DFT results

a-Al2O3 functionalized with OH at 7.2 groups/nm², Cl atom (bonded to Hf; accepting 3 H bonds from O) of intact adsorbed HfCp2Cl2, coverage 0.90 per nm²
functional: r²SCAN ΔSCF on r²SCAN+rVV10 geometries
remark: not checked against measurements; one small patch, and a learned potential made the glass; the surface is metastable, as it has a lower form
core-level Cl 2p3/2 binding-energy shift (relative to Cl bonded to Hf in gaseous HfCp2Cl2): -0.77 eV
initial-state part of the Cl 2p3/2 shift (relative to Cl bonded to Hf in gaseous HfCp2Cl2): 0.19 eV
final-state (screening) part of the Cl 2p3/2 shift (relative to Cl bonded to Hf in gaseous HfCp2Cl2): -0.96 eV

zinc-blende InP (F-43m), interstitial Ni
functional: r²SCAN+rVV10 with HSE06 band edges
remark: a lower state may be missing
zero-phonon line energy E_ZPL for capture of an electron by the defect with charge +1: 0.75 eV
relaxation energy for electron capture in charge state +1: 0.16 eV
mean energy of the phonons coupled to electron capture by a center of charge +1: 24 meV
S (Huang–Rhys, lower bound) for e⁻ capture at q = +1: 6.7
classical barrier for nonradiative electron capture in the +1 charge state: 0.56 eV
free-to-bound emission linewidth at 300 K (electron capture in charge state +1): 0.22 eV

self-trapped holes (a peroxide at charge +2) in amorphous In-Ga-Zn oxide (In:Ga:Zn = 1:2:1), on atoms within a few Å of an O site at the top of the valence band, originally bonded to Zn at 1.89 Å, Zn at 1.92 Å, Zn at 1.94 Å, Fermi level at the conduction band minimum, against the perfect film
functional: HSE06 (relaxed in HSE06)
remark: a learned potential made the glass; not checked against measurements, and a related check on crystals missed; one site in one model; includes a lasting rearrangement of the glass
E_form, charge state +2: 4.11 eV

the gas-phase dissociation AlF2Br → AlF2 + Br
functional: PBE0-D3(BJ)//ωB97X-D3(BJ)
remark: not checked against measurements
bond dissociation energy at 0 K: 4.17 eV

an isolated pair of neutral Zn and Re atoms, lowest electronic state found
functional: scalar-relativistic r²SCAN
energy gap between the two lowest electronic configurations found at 1.2 Å: 0.54 eV
energy gap between the two lowest electronic configurations found at 1.3 Å: 0.09 eV
energy gap between the two lowest electronic configurations found at 1.4 Å: 0.56 eV
energy gap between the two lowest electronic configurations found at 1.6 Å: 0.73 eV
energy gap between the two lowest electronic configurations found at 1.8 Å: 0.14 eV
energy gap between the two lowest electronic configurations found at 2 Å: 0.38 eV

Zn in place of one Si atom 4.2 Å below the Si-terminated TaSi2(10-12) surface
functional: r²SCAN+rVV10 on rescaled rev-vdW-DF2 geometries
remark: the same calculation in rev-vdW-DF2 missed its lab check on pure metals
substitutional formation energy E_form (Zn supplied by solid zinc, Si removed to solid silicon): 1.03 eV

the gas-phase reaction CHBr3 → CBr3 + H
functional: ωB97M(2)//PBE0-D3(BJ)
BDE_298: 393.4 kJ mol⁻¹

gas-phase DEA channel TaO(OH)3 + e⁻ → TaO(OH)2 + OH⁻
functional: r²SCAN-D4//ωB97X-D3(BJ)
remark: not checked against measurements
thermodynamic threshold (T = 0 K): 3.83 eV

Si(111), with one H on each top Si atom, etch step (*Si)3Si• + Br2(g) → (*Si)3SiBr + Br(g) (the dangling bond taking Br from Br2), 1.15 nm² cell
functional: RPBE//r²SCAN+rVV10
remark: not checked against measurements; without the halogen atom's spin-orbit coupling
energy of reaction for infinitely separated reactants and products: -1.12 eV
ΔE (separated reactants → adsorbed products): -1.35 eV

amorphous SiO2 with 4.1 OH per nm², reaction O-H* + WF6 → O-WF5* + HF (first ligand exchange), 1.45 nm² cell
functional: transition-state theory on rev-vdW-DF2//r²SCAN+rVV10
remark: r2SCAN+rVV10 missed its lab check on barriers; one patch of a glass that a learned potential made; the products lie above the transition state
log10 of the barrier-crossing rate in s⁻¹ per vacant site from the gas phase at 100 °C and 1 Torr: -1.8
log10 of the barrier-crossing rate in s⁻¹ per vacant site from the gas phase at 200 °C and 1 Torr: -1.2
log10 of the barrier-crossing rate in s⁻¹ per vacant site from the gas phase at 300 °C and 1 Torr: -0.8
log10 of the barrier-crossing rate in s⁻¹ per vacant site from the gas phase at 400 °C and 1 Torr: -0.4
log10(k_f/s⁻¹) at 100 °C starting from the adsorbed pre-reaction complex: 3.3
log10(k_f/s⁻¹) at 200 °C starting from the adsorbed pre-reaction complex: 5.1

CH2C(O)CHC(CH2)O on Ru(0001) with 3.9 preadsorbed CO per nm², 1.02 nm² cell
functional: RPBE//rev-vdW-DF2
remark: the same calculation in rev-vdW-DF2 missed its lab check on clean surfaces
ΔE_f (vs. CH4(g), H2O(g), H2(g)): 7.22 eV
E_ads − E_ads(clean surface), positive if weaker: 0.89 eV

Cl-atom loss on electron ionization of gaseous SiCl2I2 (products: SiClI2⁺ + Cl + 2 e⁻)
functional: CCSD(T)//ωB97X-D3(BJ)
remark: not checked against measurements
thermodynamic threshold (T = 0 K): 11.76 eV

bare Cu(111) surface, surface Cu atom (bonded to 9 Cu, and to F of the adsorbate; level with the adsorbate-free surface's top heavy atom; one of 3 alike) beside intact adsorbed MoF6, coverage 1.14 per nm²
functional: r²SCAN on r²SCAN+rVV10 geometries
Bader atomic charge q(Cu) in the electronic ground state: 0.17 e
Bader charge on core-ionised Cu, counting the hole's positive charge: 0.67 e

gas-phase dissociative electron attachment e⁻ + ZrCpH → ZrH⁻ + Cp
functional: B2GP-PLYP-D3(BJ)//ωB97X-D3(BJ)
remark: not checked against measurements; spin-contaminated
thermodynamic threshold (T = 0 K): 4.26 eV

surface reaction SiH2OC(CH3)(CHC(CH3)(O))(ads) → SiHOC(CH3)(CHC(CH3)(O))(ads) + H(ads) on PtSi(011) with Si termination (b < a < c setting)
functional: rev-vdW-DF2
remark: this method missed its lab check; an earlier saddle may be higher; no saddle was found on the path
energy barrier of the proposed pathway from the adsorbed reactant: 0.00 eV

4H-polytype SiC, (0001) surface with bilayer steps, remaining dangling bonds terminated by H, reaction CH3Cl(g) → CH3* + Cl* (dissociative adsorption; CH3 goes to the C atom and Cl to the Si atom) at an atom of a step's edge and a top atom bonded to it (bare C and bare Si), 2.62 nm² cell
functional: HSE06-D3(BJ)//r²SCAN+rVV10
remark: r2SCAN+rVV10 missed its lab check on barriers
transition-state energy relative to the adsorbed state: 1.04 eV
apparent activation energy (TS relative to the separated reactants): 0.15 eV
reverse barrier: 4.02 eV